compound  symmetry  theory  remark  mixing energy relative to SnSiO₄ and GeSiO₄ in the I41md structure [meV atom⁻¹]
ordered Sn₀.₂₅Ge₀.₂₅Si₀.₅O₂  Imm2  rigid-ion Morse (force field)  doubtful: the cell and its end members may not have kept one structure  14.52